How well do first-principles methods describe Sr3Mn2O7 (I4/mmm)?

Néel temperature: calculated: r2SCAN linear response, Monte Carlo 124 K | lab: 160 K (n=2 Ruddlesden-Popper, neutron powder diffraction)